First-principles data

S$_2$SnSr (P2$_1$/m, No. 11), (0 1 0) facet, d$_{slab}$ = 8.3 Å | GGA-PBEsol | E$_{vac}$ − E$_{CBM}$: 3.2 eV
GaSn$_2$Y$_6$ (P$\bar{6}$2m, No. 189) | r²SCAN | lattice parameter along the a axis: 8.263 Å | lattice parameter c: 4.321 Å | density ρ: 5.462 g/cm3 | average distance from each atom to its closest neighbor: 3.131 Å | min. internuclear distance: 3.025 Å
Ag$_2$Nb$_3$ (I4/mmm, No. 139), (1 1 0) facet, d$_{slab}$ = 7.1 Å | HISS | calculated band gap: 0.0 eV
DyGaPt (Pnma, No. 62) | GGA-PBEsol | mean atomic volume: 19 Å3/atom
Ti5Mo3 (Pmm2) | HSE | calculated band gap: 0.0 eV [experiment: Ti0.625Mo0.375 (alloy, bcc, Im-3m): band gap = 0 eV (a metal, no gap)]
AlRuZr (Cmcm, No. 63), (1 0 0) facet, d$_{slab}$ = 8.2 Å | HSE | work function Φ: 4.3 eV
AuLiP$_2$ (Cc, No. 9) | GGA-PBEsol | lattice parameter along the a axis: 6.364 Å | unit-cell parameter b: 9.453 Å | lattice parameter c: 5.351 Å
Mg$_5$SSe$_4$ (Immm, No. 71), (0 1 0) facet, d$_{slab}$ = 10.8 Å | vdW-DF (remark: doubtful: it includes the strain energy of another functional's geometry) | surface energy per unit area: 0.4 J m⁻²
C$_2$CsK (Pnma, No. 62), (0 1 0) facet, d$_{slab}$ = 11.7 Å | GGA-PBEsol | surface energy per unit area: 0.3 J m⁻²
SSiSn$_2$Te$_3$ (Cm, No. 8) | GGA-PBEsol | enthalpy of formation: -0.2 eV per atom
Al$_5$Fe$_2$Ti (I4/mmm, No. 139), (1 0 0) facet, d$_{slab}$ = 3.9 Å | HSE12s | spin polarisation in the vicinity of the Fermi level: 4.59 % | maximum local spin moment: 2.990 Bohr magnetons
Mg7Al (I4/mmm), neutral Mg interstitial, 40-atom cell, Al-rich | r²SCAN (remark: doubtful) | defect formation enthalpy ΔH$_f$: 1.8 eV